DFT results

formula	system	functional	remark	result
amorphous In-Ga-Zn-O (In:Ga:Zn = 3:1:1)	In atom (bonded to 5 O and 1 H; to 6 O without the defect; 1.91 Å from the defect) at an O vacancy holding one H (charge +1; as H on metal; the missing O was bonded to 2 In and 1 Ga; nearest metals Ga at 1.6 Å, In at 2.2 Å, In at 2.6 Å, In at 3.2 Å and In at 3.6 Å)	LAK on r2SCAN geometries	such values missed their lab check, which had only other elements; a learned potential made the glass	nuclear quadrupole interaction constant C_Q(¹¹⁵In) -86 MHz
a-InGaZnO₄ obtained at a quenching rate of 3 K ps⁻¹	In atom (bonded to 5 O; to 4 O without the defect; 2.88 Å from the defect) at interstitial H (charge -1; as H on metal; nearest metals In at 1.8 Å, Ga at 2.7 Å, Zn at 2.9 Å, Ga at 2.9 Å and In at 2.9 Å)	DFT-r2SCAN	such values missed their lab check, which had only other elements; a learned potential made the glass; usually not the lowest form at this charge; includes a lasting rearrangement of the glass	nuclear quadrupole interaction constant C_Q(¹¹⁵In) -324 MHz; electric-field-gradient (EFG) asymmetry η 0.79
amorphous In-Ga-Zn-O (In:Ga:Zn = 2:1:3)	In atom (bonded to 6 O; 3.92 Å from the defect) at interstitial H (charge -1; as H on metal; nearest metals Zn at 1.6 Å, Zn at 1.9 Å, Zn at 2.1 Å, Zn at 2.3 Å and Zn at 3.0 Å)	HSE06 on r2SCAN geometries	such values missed their lab check, which had only other elements; a learned potential made the glass; usually not the lowest form at this charge	nuclear quadrupole interaction constant C_Q(¹¹⁵In) -135 MHz
amorphous In-Ga-Zn-O (In:Ga:Zn = 2:2:1)	In atom (bonded to 5 O; 2.99 Å from the defect) at interstitial H (charge +1; as a hydroxyl; nearest metals In at 2.6 Å, In at 2.8 Å, In at 2.9 Å, In at 3.0 Å and Ga at 3.1 Å)	DFT-r2SCAN	such values missed their lab check, which had only other elements; a learned potential made the glass	nuclear quadrupole interaction constant C_Q(¹¹⁵In) -333 MHz; electric-field-gradient (EFG) asymmetry η 0.75
amorphous In-Ga-Zn-O (In:Ga:Zn = 5:1:3)	In atom (bonded to 5 O; to 6 O without the defect; 3.88 Å from the defect) at an O vacancy holding two H (charge 0; as two H on metals; the missing O was bonded to 3 In and 1 Zn; nearest metals In at 1.9 Å, In at 2.5 Å, In at 2.5 Å, Zn at 2.6 Å and In at 3.6 Å)	HSE06 on r2SCAN geometries	such values missed their lab check, which had only other elements; a learned potential made the glass	nuclear quadrupole interaction constant C_Q(¹¹⁵In) -340 MHz
amorphous In-Ga-Zn-O (In:Ga:Zn = 10:1:1)	In atom (bonded to 6 O at 2.12 to 2.32 Å), defect-free, quenched sample 4	HSE06 on r2SCAN geometries	such values missed their lab check, which had only other elements; a learned potential made the glass	nuclear quadrupole interaction constant C_Q(¹¹⁵In) -101 MHz
amorphous In-Ga-Zn-O (In:Ga:Zn = 1:2:1)	In atom (with a share of the trapped electrons; neighbours O at 2.07, 2.15, 2.41 and 2.58 Å; nearest metal Ga at 2.64 Å; 1.35 Å from the defect) at an O vacancy (charge 0; the missing O was bonded to 3 In and 1 Ga; nearest metals In at 1.3 Å, Ga at 2.0 Å, In at 2.4 Å, In at 2.5 Å and Zn at 3.1 Å)	DFT-r2SCAN	such values missed their lab check, which had only other elements; a learned potential made the glass	nuclear quadrupole interaction constant C_Q(¹¹⁵In) -356 MHz; electric-field-gradient (EFG) asymmetry η 0.78
In-Zn-O in the amorphous phase (In:Zn at. ratio 1:3)	In atom (bonded to 5 O; 2.90 Å from the defect) at interstitial H (charge -1; as H on metal; nearest metals Zn at 1.7 Å, Zn at 1.7 Å, Zn at 2.9 Å, In at 2.9 Å and Zn at 3.1 Å)	HSE06 on r2SCAN geometries	such values missed their lab check, which had only other elements; a learned potential made the glass; usually not the lowest form at this charge	nuclear quadrupole interaction constant C_Q(¹¹⁵In) 321 MHz
amorphous In-Ga-Zn oxide (In:Ga:Zn = 4:1:1)	In atom (bonded to 6 O; to 5 O without the defect; 2.34 Å from the defect) at interstitial H (charge -1; as a hydroxyl; nearest metals In at 2.3 Å, Zn at 2.4 Å, In at 2.5 Å, Zn at 2.5 Å and In at 2.7 Å)	LAK on r2SCAN geometries	such values missed their lab check, which had only other elements; a learned potential made the glass; it may ionize in a larger cell; metals trap two of the electrons, and in HSE06 such forms are almost never as stable as charge +1; the sign means little, as η is near 1	nuclear quadrupole interaction constant C_Q(¹¹⁵In) -243 MHz
amorphous form of In₂O₃	In atom (bonded to 6 O; to 5 O without the defect; 3.10 Å from the defect) at an O vacancy (charge 0; the missing O was bonded to 4 In; nearest metals In at 1.8 Å, In at 2.2 Å, In at 2.9 Å, In at 3.0 Å and In at 3.1 Å)	LAK on r2SCAN geometries	such values missed their lab check, which had only other elements; a learned potential made the glass; it may ionize in a larger cell; includes a lasting rearrangement of the glass	nuclear quadrupole interaction constant C_Q(¹¹⁵In) 191 MHz
In-Ga-O in the amorphous phase (In:Ga at. ratio 1:1)	In atom (bonded to 6 O; 3.22 Å from the defect) at an O vacancy holding two H (charge +2; as one H on metal and a hydroxyl; the missing O was bonded to 1 In and 2 Ga; nearest metals Ga at 1.6 Å, In at 2.1 Å, Ga at 2.7 Å, Ga at 3.0 Å and In at 3.2 Å)	DFT-r2SCAN	such values missed their lab check, which had only other elements; a learned potential made the glass	nuclear quadrupole interaction constant C_Q(¹¹⁵In) 176 MHz; electric-field-gradient (EFG) asymmetry η 0.68
amorphous In-Ga-Zn-O (In:Ga:Zn = 3:2:1)	In atom (bonded to 5 O; to 6 O without the defect; 2.59 Å from the defect) at an O vacancy (charge +2; the missing O was bonded to 4 In; nearest metals In at 2.4 Å, In at 2.6 Å, In at 2.6 Å, In at 2.7 Å and Ga at 3.8 Å)	DFT-r2SCAN	such values missed their lab check, which had only other elements; a learned potential made the glass	nuclear quadrupole interaction constant C_Q(¹¹⁵In) -317 MHz; electric-field-gradient (EFG) asymmetry η 0.34